Computed values

[r2SCAN+rVV10] clean RuAl(110) with adsorbed HfI4, adsorbed as the whole molecule, 1.00 per square nanometre (remark: partly dissociated, with a bond stretched by over 18%): minimum Hf-Al distance between adsorbate Hf and surface Al = 2.97 Å, minimum I-Ru distance between adsorbate I and surface Ru = 2.85 Å, minimum I-Al distance between adsorbate I and surface Al = 2.83 Å, minimum Hf-Ru distance between adsorbate Hf and surface Ru = 2.52 Å, largest-magnitude change in Hf-I bond length on adsorption (signed) = 0.617 Å